DFT results

amorphous HfO$_2$ with 6.7×10¹⁴ OH/cm², bis(ethylcyclopentadienyl)ruthenium adsorbed on a full inhibitor layer of 3-hexyne (bound by hexyne + H* → C6H11*; 2.5 per nm²), 1.19 nm² surface unit cell by transition-state theory on r2SCAN+rVV10 (remark: not checked against measurements; one patch of a glass that a learned potential made; with estimated vibrations) -> Arrhenius activation energy of molecular desorption at 250 °C 0.66 eV, log10 A (s⁻¹), molecular desorption, 250 °C 18.2, log10 k$_{des}$ (k$_{des}$ in s⁻¹) for desorption of the intact molecule at 150 °C 10.3, log10 k$_{des}$ (k$_{des}$ in s⁻¹) for desorption of the intact molecule at 250 °C 11.9, log10 k$_{des}$ (k$_{des}$ in s⁻¹) for desorption of the intact molecule at 350 °C 12.9